Simulation summary

Crystal & Space group & Method & Result \\
\hline
Sc$_{5}$SbSe$_{4}$ & Immm & r2SCAN & phonon-limited resistivity at 300 K along the most conductive direction (r2SCAN) 49.56 uOhm cm; maximum-to-minimum directional resistivity ratio from the r²SCAN functional 1.24; phonon-limited resistivity at 77 K from the Ziman formula (r2SCAN) 10.87 uOhm cm; r2SCAN phonon-limited TCR at 300 K 0.349 % per K; Drude momentum relaxation time at T = 300 K calculated with r²SCAN 4.0 fs; intraband plasma energy at the r2SCAN level 4.68 eV \\
ZrNb$_{2}$C$_{2}$ & Immm & r2SCAN & phonon-limited resistivity at 300 K along the most conductive direction (r2SCAN) 12.03 uOhm cm \\
Zr3Tc2Zn & P4/mmm & r2SCAN & phonon-limited resistivity at 300 K along the most conductive direction (r2SCAN) 19.02 uOhm cm \\
Ho$_{4}$HfIr$_{5}$ & P4/mmm & r2SCAN & phonon-limited resistivity at 300 K along the most conductive direction (r2SCAN) 6.63 uOhm cm \\
Ca$_{2}$PtIn$_{8}$ & P4/mmm & r2SCAN & phonon-limited resistivity at 300 K along the most conductive direction (r2SCAN) 18.55 uOhm cm \\
Pt6B & C2/c & r2SCAN & phonon-limited resistivity at 300 K along the most conductive direction (r2SCAN) 14.40 uOhm cm \\
PdSbTe & P213 & r2SCAN & phonon-limited resistivity at 300 K along the most conductive direction (r2SCAN) 28.90 uOhm cm; maximum-to-minimum directional resistivity ratio from the r²SCAN functional 1.00; phonon-limited resistivity at 77 K from the Ziman formula (r2SCAN) 5.61 uOhm cm; r2SCAN phonon-limited TCR at 300 K 0.348 % per K; Drude momentum relaxation time at T = 300 K calculated with r²SCAN 12.3 fs; intraband plasma energy at the r2SCAN level 3.71 eV \\
Ti$_{2}$VC$_{3}$ & Immm & r2SCAN & phonon-limited resistivity at 300 K along the most conductive direction (r2SCAN) 24.25 uOhm cm; maximum-to-minimum directional resistivity ratio from the r²SCAN functional 1.37; phonon-limited resistivity at 77 K from the Ziman formula (r2SCAN) 1.91 uOhm cm; r2SCAN phonon-limited TCR at 300 K 0.467 % per K; Drude momentum relaxation time at T = 300 K calculated with r²SCAN 8.0 fs; intraband plasma energy at the r2SCAN level 4.71 eV \\
Ca$_{2}$PtAg & P2$_{1}$/m & r2SCAN & phonon-limited resistivity at 300 K along the most conductive direction (r2SCAN) 8.10 uOhm cm \\
Zr2NbC3 & P-3m1 & r2SCAN & phonon-limited resistivity at 300 K along the most conductive direction (r2SCAN) 27.76 uOhm cm; maximum-to-minimum directional resistivity ratio from the r²SCAN functional 1.10; phonon-limited resistivity at 77 K from the Ziman formula (r2SCAN) 2.82 uOhm cm; phonon-limited temperature coefficient of resistivity α (300 K) 0.450 % per K; Drude momentum relaxation time at T = 300 K calculated with r²SCAN 7.6 fs; intraband plasma energy at the r2SCAN level 4.68 eV \\